Computed values

Crystal & Symmetry & Method & Principal EFG component Vzz at Cl [10²¹ V/m²] & Cl quadrupolar asymmetry parameter ηQ & Chlorine-35 nuclear quadrupole resonance (NQR) frequency [MHz] & ³⁵Cl nuclear quadrupole coupling constant [MHz] \\
\hline
hexagonal hydrogen chloride & P6₃/m, hexagonal & r²SCAN+rVV10 & 29.87 & 0.11 & 29.56 & 59.01 \\